First-principles data

Task: estimate the B3LYP-D4/C-PCM with no outer waters result for [Ni(C6H4O2)(H2O)4] in water (octahedral, triplet, ligand bound by 2 phenolic O; ligand, in any protonation state: catecholate) (remark: a structure keeps a stray imaginary mode).
Answer: bond length from Ni to the ligand's phenolic O 2.000 Å, min. Ni–water bond length 2.130 Å and longest Ni–O(H2O) bond 2.153 Å

Task: estimate the LAK on r2SCAN geometries result for an O atom (bonded to 1 In, 1 Ga and 2 Zn at 1.94 to 2.22 Å) in non-crystalline In–Ga–Zn oxide with [In]:[Ga]:[Zn] = 2:1:2 (pristine, quenched model 1) (remark: such values missed their lab check; a learned potential made the glass).
Answer: C_Q (e²qQ/h) of ¹⁷O -2.03 MHz

Q: What does transition-state theory on optB88-vdW//r2SCAN+rVV10 give for the reaction [C4H10O3P]* + Ru(tmm)(CO)3 → [C4H10O3P]Ru(tmm)(CO)2* + CO (Ru(tmm)(CO)3 = tricarbonyl(trimethylenemethane)ruthenium) at a full inhibitor layer of butylphosphonic acid (bound by BuPO3H2 + OH* → PC4H10O3* + H2O; 5.4 per nm²), less one molecule per cell, on OH-terminated amorphous Al2O3 (7.2 OH nm⁻²) (10 Pa gas pressure, 1.11 nm² cell) (remark: not checked against measurements; one patch of a glass that a learned potential made; the reference layer relaxed to a lower form; the slab has a lower form; with estimated vibrations)?
A: The activation energy for reaction out of the adsorbed state from the Arrhenius equation at 250 °C is 1.53 eV, the log10[k(250 °C)/s⁻¹] for the adsorbed precursor state reacting is -2.8, the log10 of the backward rate constant (s⁻¹) at 250 °C is 11.2, the Arrhenius desorption energy E_des of the gaseous product, T = 250 °C is 0.39 eV, the log10 of the desorption rate constant of the gaseous product in s⁻¹ at 250 °C is 11.3 and the log10 of the probability of reaction per gas-surface collision at 250 °C is -13.9.

Task: estimate the HSE06-D3(BJ)//r2SCAN+rVV10 result for butanethiol adsorbed on GaN(0001) with 0.75 ML OH + 0.25 ML H2O on the surface Ga atoms (lateral cell area: 1.05 nm²) (remark: not checked against measurements; the polar slab has an unscreened field; the slab has a lower form).
Answer: adsorption energy of the intact molecule, negative when bound -0.67 eV

Task: estimate the r2SCAN+rVV10 on rev-vdW-DF2 geometries result for an ordered monolayer of the carboxylic acid C13H10O2 (R-COOH → RCOO* + H*, R = biphenyl-4-yl, H* on a surface anion) on pristine Cu2O(111) (packing density 4.84 molecules/nm², 3 per supercell) (remark: not checked against measurements; a non-stoichiometric surface may be more stable; not every molecule is bonded to the surface; protons moved, so the layer isn't quite the equation's product; includes a rearrangement of the surface).
Answer: grafting energy per molecule from the vapour onto the ungrafted surface (favourable when negative) -2.07 eV

Task: estimate the HSE06-D3(BJ)//r2SCAN+rVV10 result for the reaction O-[C2H6ClSi]* + Ru(EtCp)2 → O-Ru(EtCp)* + [C2H6ClSi]EtCp (Ru(EtCp)2 = bis(ethylcyclopentadienyl)ruthenium) at a full inhibitor layer of dichlorodimethylsilane (bound by SiMe2Cl2 + H* → SiC2H6Cl* + HCl; 2.8 per nm²), less one molecule per cell, on OH-terminated amorphous SiO2 (4.1 OH nm⁻²) (lateral cell area: 1.45 nm²) (remark: not checked against measurements; one patch of a glass that a learned potential made; the slab has a lower form).
Answer: ΔEr for non-interacting reactants going to non-interacting products 3.27 eV

Task: estimate the GGA-PBEsol result for the band of the symmetric N-H stretch of weakly hydrogen-bonded NH2 bonded to Si (the lower in wavenumber of 2 such; 2 modes per cell) at the reacting site after the step N-H* + MoCl5 → N-MoCl4* + HCl on β-Si3N4(0001) covered with NH2 (6.0 nm⁻²) and NH (6.0 nm⁻²) (lateral cell size 1.5 nm²) (remark: such values missed their lab check in r2SCAN+rVV10; the product may have lower forms).
Answer: harmonic band position averaged over modes with intensities as weights 3330 cm^-1

Task: estimate the GGA-PBEsol result for Si on Mo's site in Mo in Im-3m (remark: this method missed its lab check).
Answer: Ω_rel -3.3 Å³, slope of the defect formation energy versus biaxial strain in the (110) plane (tensile positive) 64 meV/% and strain coefficient of the formation energy for uniaxial stress along [100], tension positive 28 meV/%